[rev-vdW-DF2] Co(tmeda)Cl2 adsorbed on Co/Si-terminated CoSi(100) precovered with 5.1 CH3 per nm², 1.56 nm² cell, tmeda: tetramethylethylenediamine: d(Co_ads–Si_surf), shortest = 2.17 Å, shortest Co_ads–Co_surf distance = 2.67 Å, d(Cl_ads–Co_surf), shortest = 2.24 Å, d_Co–N of the adsorbed species = 2.20 Å, longest C-N bond length in the adsorbate = 1.49 Å, C–C bond length in the adsorbate = 1.52 Å